Calculations on SnGe6S2Se5 (C2/m) with PET-MAD-S 1.6 (machine-learned potential) yield a formation energy of -0.2 eV per atom.